DFT results

K2CuInP2 in Ibam, No. 72, temperature: 300 by Boltzmann equation in PET-MAD, on a structure that the potential relaxed and DFT didn't -> mode-averaged relative phonon linewidth ⟨Γ/ω⟩ (MLFF + BTE, 300 K) 16.81 %
NaFeH3 in Pm-3m, No. 221 by r2SCAN -> ρ 3.59 g/cm^3, energy of cohesion 2.54 eV per atom
(BF3)(SOF2)(CF4)2 in P1, No. 1 by r2SCAN+D4 -> B_0 7 GPa
TaVP4 in Cm by r2SCAN, with independent particles -> thin-film extinction coefficient (k) at λ = 365 nm 2.37, thin-film refractive index (n) at λ = 365 nm 4.09
Sr2PbTi4SnO12 in Imm2 by r2SCAN -> magnetization M 0.00 Bohr magnetons per atom
(010) Zr6S surface in F222, No. 22 by r2SCAN -> surface energy per unit area 1.66 J/m²
Pt2TiO6 in Pbcn, No. 60 by r2SCAN+U -> ρ 9.30 g/cm^3, energy relative to competing phases 27 meV atom⁻¹
IrPd6Ge in Fm-3m, No. 225 by r2SCAN -> ΔH_f -0.10 eV per atom
Mg4Pt2H in I-42m, No. 121 by PBEsol -> ρ 7.23 g/cm^3, energy relative to competing phases 39 meV atom⁻¹, total density of states (TDOS) at E_F 0.20 per eV per atom
AlSiAs in Pmn21 by r2SCAN -> B_0 81 GPa
Ca4O3 in R-3m by rev-vdW-DF2 -> average volume per atom 16.7 A^3/atom
Mn2AlHf2N5 in R3m, No. 160 by HSE06 -> computed electronic band gap 2.37 eV
(041) LaSiSb surface in Cmcm, No. 63 by r2SCAN -> electron work function 4.27 eV
CoRh3O6 in R3, No. 146, temperature: 300, mass of: O, mass: 32.0 by Boltzmann equation in r2SCAN, with O's mass set to 32 -> coherence fraction κ_C/(κ_P + κ_C) at room temperature from r2SCAN BTE calculations with one element's mass modified 0.00 %, Γ_4ph/Γ_total of heat-carrying phonons at room temperature (r2SCAN, BTE, mass of one element changed) 2.0 %, κ-weighted median phonon MFP at room temperature with mass substitution on one element (Boltzmann transport, r2SCAN meta-GGA) 86.5 nm, r2SCAN phonon thermal conductivity in the a direction at room temperature from Boltzmann transport theory with one element's mass artificially altered 36.95 W/mK, b-axis lattice thermal conductivity at room temperature (BTE, r2SCAN) with the atomic mass of one element changed 36.95 W/mK, phonon thermal conductivity in the c direction at room temperature from the BTE with r2SCAN force constants and one element assigned a different mass 39.65 W/mK
CuAgAsP3 in P21, No. 4 by r2SCAN+rVV10 -> computed electronic band gap 0.82 eV
MnTi4(PO4)6 in R-3, No. 148 by r2SCAN -> average volume per atom 12.7 A^3/atom